Simulation summary

Q: What does PBEsol give for tetragonal Sc-Mn-Pd compound Sc5MnPd4 (space group P4/mmm, no. 123) (without spin polarization)?
A: The density of states within about 0.4 eV of the Fermi level is 0.900 states/eV per atom.

Task: estimate the HSE06 result for orthorhombic nickel indium oxide NiIn2O4 (space group Imma, no. 74).
Answer: magnetic moment 0.29 μB per atom

Q: What does OFR2 give for cubic Nb-Mn-Ir-Al compound NbMnIrAl (space group F-43m, no. 216)?
A: The volume is 13.9 Å³ per atom.

Q: What does HSE06 give for tetragonal C4H12Cl2CoN20 (space group P4nc, no. 104) (P = 8 GPa)?
A: The hole mass (harmonic mean over directions) is 1.028 m_e and the largest spin moment on one atom is 0.888 μB.

Q: What does PBEsol+DMFT give for Fe3Co3PdNi5 (space group Pmm2) (at 12 GPa)?
A: The largest lasting moment of a d shell in the paramagnet is 2.399 μB and the largest instantaneous moment of a d shell is 2.665 μB.

Task: estimate the HSE03 result for hexagonal Al (space group P6/mmm, no. 191).
Answer: theoretical band gap 0.00 eV
Measurements on Al (phase not stated) find a band gap of 0 eV (a metal, no gap).

Q: What does PBEsol give for tetrataenite (FeNi) (+2.4% strain along the [001] axis, no transverse cell relaxation)?
A: The density of states within about 0.2 eV of the Fermi level is 0.644 states/eV per atom, the mean Fermi velocity is 4.454 10⁵ m/s, the spin polarisation near the Fermi level is -36.19 %, the largest spin moment on one atom is 2.588 μB, the energy relative to the unstrained cell is 5.828 meV/atom and the uniaxial stress, positive in tension is 7.508 GPa.
When unstrained Fe0.5Ni0.5 (alloy, Fm-3m) is measured, the ordered moment is 2.6 μB (for Fe, neutron diffraction and magnetometry).

Task: estimate the PBEsol result for hexagonal rubidium strontium antimonide RbSrSb (space group P6_3/mmc, no. 194) (fixed KSrSb cell).
Answer: elastic constant C33 45.79 GPa, elastic constant C44 23.37 GPa, Poisson's ratio (Hill average) 0.228, longitudinal speed of sound in a polycrystal 3.506 km/s, transverse speed of sound in a polycrystal 2.081 km/s and elastic Debye temperature 211.5 K